Within r2SCAN, InP (F-43m) with 6.25% of the In atoms replaced by Al (1.2×10²¹ cm⁻³) (neutral dopants periodically arranged on sites of -43m symmetry, undoped lattice constants from r2SCAN+rVV10) (remark: not checked against measurements) is found to have a mean radius R_1 of the first coordination shell of Al of 2.399 angstrom, an Al displacement from the substitutional site of 0.00 angstrom and a mean radius R_1 of the replaced atom's first coordination shell in the dopant-free host of 2.549 angstrom.